Computed values

* H4MgCdO4 in C2/m: LDA (remark: doubtful: it includes the strain energy of another functional's geometry) E_mix (ref. H2CdO2 and H2MgO2, both P-3m1) 10.52 meV/atom